First-principles data

formula & space group & case & theory & net atomic charge of Os from Bader analysis, lowest-energy state [e] & local magnetic moment on Os in the most stable configuration [μB] & ground-state relaxation volume [Å³] & shortest Os-Si distance in the lowest-energy state [angstrom] & shortest Os-Ti distance in the lowest-energy state [angstrom] \\
\hline
TiSi & No. 62 & Os interstitial migration, a > c > b & r²SCAN & -1.97 & 0 & 25.2 & 2.32 & 2.38 \\